{"compound": "Ra₂YMoO₆", "space_group": "Fm-3m, #225", "system": "ε_biax = +1.5% in the (001) plane, all other strains zero", "method": "DFT (r2SCAN)", "min. optical phonon freq. at Γ (imag. as negative) [cm⁻¹]": 82.20}
{"compound": "Pd₄Ni", "space_group": "Immm, #71", "method": "DFT (r2SCAN)", "remark": "doubtful: the result may have an error that comes from the set-up or the analysis", "min. optical phonon freq. at Γ (imag. as negative) [cm⁻¹]": -275.1}